Simulation summary

When Li<sub>2</sub>AgPtCl<sub>8</sub> (P-1) is calculated with r2SCAN, the hole mass (along [1−10]) is 0.23 m_e and the hole mass (along c) is 9.1 m_e.
When MgZn<sub>2</sub>BeO<sub>4</sub> (I-42m) is calculated with r2SCAN, the hole mass (in the ab plane) is 2.1 m_e and the hole mass (along c) is 2.2 m_e.
When Sc<sub>4</sub>Ti<sub>3</sub>O<sub>12</sub> (P1) is calculated with r2SCAN, the hole mass (at 40° from the normal to the ac plane) is 1.7 m_e, the hole mass (at 46° from b) is 4.2 m_e and the hole mass (at 28° from the normal to the ab plane) is 7.0 m_e.
We ran r2SCAN+U on Rb<sub>3</sub>Cd<sub>2</sub>NiF<sub>9</sub> (P-3m1) and found that its hole mass (in the ab plane) is 2.3 m_e and its hole mass (along c) is 16 m_e.
When CaMg<sub>2</sub>Ti<sub>2</sub>O<sub>7</sub> (Cmc2<sub>1</sub>) is calculated with r2SCAN, the hole mass (along c) is 2.5 m_e, the hole mass (along a) is 3.0 m_e and the hole mass (along b) is 3.9 m_e.
When TaTeBr9 (P21/m) is calculated with r2SCAN+rVV10, the hole mass (at 13° from c) is 1.8 m_e, the hole mass (at 13° from the normal to the bc plane) is 3.4 m_e and the hole mass (along b) is 4.5 m_e.
When LuYO<sub>3</sub> (Pnma) is calculated with r2SCAN, the hole mass (along b) is 1.3 m_e, the hole mass (along a) is 1.4 m_e and the hole mass (along c) is 2.2 m_e.
When AgBiCr4O14 (I4) is calculated with r2SCAN, the hole mass (along c) is 40 m_e.